Calculated properties

Within HSE06, an O vacancy with 2 added F near the a-SiO2/a-InGaZnO4 interface (model 2) (in the amorphous InGaZnO4, 1.3 Å away from interface 2) (remark: one site in one model; not checked against measurements) is found to have a binding energy against dissociation into 2 free F atoms (positive = bound), with charge 0 conserved of 9.50 eV.
oxygen vacancy with 2 incorporated fluorine atoms near the interface of amorphous Al2O3 on amorphous InGaZnO4 (in the amorphous Al2O3, 5.1 Å away from interface 2) was studied in r2SCAN (remark: one site in one model; not checked against measurements), where its binding energy against dissociation into 2 free F atoms (positive = bound), with charge 0 conserved equals 11.39 eV.